{"formula": "Rb2SrCdAs2", "sg": "P-4m2, #115", "xc": "PET-OMAD-S (machine-learned potential)", "bulk modulus [GPa]": 23}
{"formula": "Cs2SbF6", "sg": "Fm-3m, #225", "xc": "PBEsol", "bulk modulus [GPa]": 14}
{"formula": "AuAgSi4P4", "sg": "P2/c, #13", "xc": "PET-OMat-S (machine-learned potential)", "bulk modulus [GPa]": 52}
{"formula": "K2InBiI6", "sg": "R3, #146", "xc": "PBEsol", "bulk modulus [GPa]": 14}
{"formula": "MnFeCoNi", "sg": "R3m", "xc": "PET-OMat-S (machine-learned potential)", "bulk modulus [GPa]": 25}
{"formula": "Ta4Mo3W", "sg": "P4/mmm, #123", "xc": "PET-OMAD-S (machine-learned potential)", "bulk modulus [GPa]": 219}
{"formula": "Ag2NiSn", "sg": "P4/nmm, #129", "xc": "r²SCAN", "bulk modulus [GPa]": 106}
{"formula": "Na2YSbTe4", "sg": "P2/m, #10", "xc": "MACE-MPA-0 (machine-learned potential)", "bulk modulus [GPa]": 24}
{"formula": "Ba2CoNaN", "sg": "P4/mmm, #123", "xc": "PET-OMat-S (machine-learned potential)", "bulk modulus [GPa]": 43}
{"formula": "Hf2Cu2GeSiAs2", "sg": "P-4m2, #115", "xc": "PET-OMat-S (machine-learned potential)", "bulk modulus [GPa]": 121}
{"formula": "Cr2Ge4SeTe5", "sg": "C2/m, #12", "xc": "SevenNet-0 (machine-learned potential)", "bulk modulus [GPa]": 46}
{"formula": "HgGeSe", "sg": "P3m1", "xc": "LDA", "bulk modulus [GPa]": 53}
{"formula": "Ag3ZrSe4", "sg": "Pc, #7", "xc": "PET-OMat-S (machine-learned potential)", "bulk modulus [GPa]": 24}
{"formula": "SrMoS3", "sg": "Pm-3m, #221", "xc": "HSE06", "bulk modulus [GPa]": 99}
{"formula": "Mg2SnTe4", "sg": "I-42m, #121", "xc": "PET-MAD-S 1.6+D3(BJ) (machine-learned potential)", "bulk modulus [GPa]": 23}
{"formula": "HgZn3Se4", "sg": "P-4m2, #115", "xc": "BLYP", "bulk modulus [GPa]": 55}
{"formula": "Nb2Cr4Mo3", "sg": "P-3m1, #164", "xc": "SevenNet-0 (machine-learned potential)", "bulk modulus [GPa]": 232}
{"formula": "SrAu4Sn", "sg": "F-43m, #216", "xc": "PET-OMAD-S (machine-learned potential)", "bulk modulus [GPa]": 96}
{"formula": "BaMgAl3", "sg": "I-4m2, #119", "xc": "HSE06", "bulk modulus [GPa]": 48}
{"formula": "Hf2Ir2Co2InSi", "sg": "P-4m2, #115", "xc": "PET-OMat-S (machine-learned potential)", "bulk modulus [GPa]": 166}
{"formula": "BaCuSeO6", "sg": "P312", "xc": "MACE-MPA-0 (machine-learned potential)", "bulk modulus [GPa]": 77}
{"formula": "DyCu2Pb", "sg": "Fm-3m, #225", "xc": "r²SCAN", "bulk modulus [GPa]": 69}
{"formula": "Mg4PdHg2", "sg": "R-3m, #166", "xc": "r²SCAN", "bulk modulus [GPa]": 60}
{"formula": "TaCu2In", "sg": "P4/mmm, #123", "xc": "PET-OMat-S (machine-learned potential)", "bulk modulus [GPa]": 119}